Calculated properties

PBEsol on HSE06 geometries run on wurtzite AlN in P63mc, Si on Al's site next to a vacancy of N, charge -1, spin 1/2, about Cs symmetry, nucleus: Al with 3 N at 2.00 to 2.01 Å, with the most spin finished: quadrupole coupling eQVzz/h of ²⁷Al = 5.42 MHz, net spin on the atom (in its Voronoi cell) = 0.188 electrons
hybrid DFT (HSE06) run on alpha-Al2O3 in R-3c, Co on Al's site, charge -1, spin 3/2, about C3 symmetry, nucleus: Al with 6 O at 1.83 to 2.02 Å, 2.78 Å from the atom with the most spin, mean of 3 alike finished: quadrupole coupling eQVzz/h of ²⁷Al = 1.86 MHz, field-gradient asymmetry η = 0.48, net spin on the atom (in its Voronoi cell) = -0.001 electrons, net p spin on the atom (in its PAW sphere) = -0.001 electrons
hybrid DFT (HSE06) run on HfZrO4 in Pc, Al on Zr's site next to W on Hf's site, polar orthorhombic phase, Hf and Zr in alternate (001) planes, charge +2, spin 1/2, about C1 symmetry, nucleus: Al with 6 O at 1.92 to 1.99 Å, part of the defect, 1.93 Å from the atom with the most spin finished: quadrupole coupling eQVzz/h of ²⁷Al = 3.29 MHz, field-gradient asymmetry η = 0.58, net spin on the atom (in its Voronoi cell) = -0.009 electrons, net s spin on the atom (in its PAW sphere) = -0.003 electrons, net p spin on the atom (in its PAW sphere) = -0.005 electrons, net d spin on the atom (in its PAW sphere) = -0.001 electrons
PBEsol on HSE06 geometries run on ZrSiO4 in I4_1/amd, Al_Si-F_O, charge -1, spin 1/2, about Cs symmetry, nucleus: Al with 3 O at 1.70 to 1.71 Å and 1 F at 1.74 Å, part of the defect, 3.86 Å from the atom with the most spin (remark: the sign means little, as η is near 1) finished: quadrupole coupling eQVzz/h of ²⁷Al = 14.5 MHz
hybrid DFT (HSE06) run on monoclinic HfO2, Al_Hf-Nb_Hf, charge -1, spin 1/2, about C1 symmetry, nucleus: Al with 6 O at 1.85 to 2.11 Å, part of the defect, 3.77 Å from the atom with the most spin finished: quadrupole coupling eQVzz/h of ²⁷Al = -3.04 MHz, field-gradient asymmetry η = 0.64, net spin on the atom (in its Voronoi cell) = 0.001 electrons
PBEsol on HSE06 geometries run on h-BN, Al_B-C_B, at the measured lattice, charge 0, spin 1/2, about C1 symmetry, nucleus: Al with 4 N at 1.75 to 2.09 Å, part of the defect, 2.72 Å from the atom with the most spin finished: quadrupole coupling eQVzz/h of ²⁷Al = 17.3 MHz, net spin on the atom (in its Voronoi cell) = 0.025 electrons
r2SCAN on HSE06 geometries run on bixbyite Y2O3, Al_Y-Si_Y, charge 0, spin 1/2, on the Y site with 6 O at a mean 2.28 Å and the Y site with 6 O at a mean 2.28 Å, about C1 symmetry, nucleus: Al with 5 O at 1.84 to 2.08 Å, part of the defect, 5.55 Å from the atom with the most spin (remark: this charge is never the stable one; the sign means little, as η is near 1) finished: quadrupole coupling eQVzz/h of ²⁷Al = -8.50 MHz
DD-PBE0 on HSE06 geometries run on wurtzite GaN in P63mc, Al on Ga's site next to Zn on Ga's site, charge 0, spin 1/2, about C1 symmetry, nucleus: Al with 4 N at 1.86 to 1.91 Å, part of the defect, 3.83 Å from the atom with the most spin finished: quadrupole coupling eQVzz/h of ²⁷Al = -2.67 MHz, net spin on the atom (in its Voronoi cell) = -0.001 electrons